DFT results

Ta3Nb3S8 [Pm] / PBEsol / atomic volume: 18.7 A^3/atom
Ti3RhPt2 [P4/mmm] / HSE06 / atomic volume: 15.0 A^3/atom
La3Au2Ag3 [P-62m] / PBEsol / atomic volume: 24.5 A^3/atom
Sb3Se2 [C2/m] / PET-MAD-S 1.6 (machine-learned potential) (remark: doubtful) / atomic volume: 28.2 A^3/atom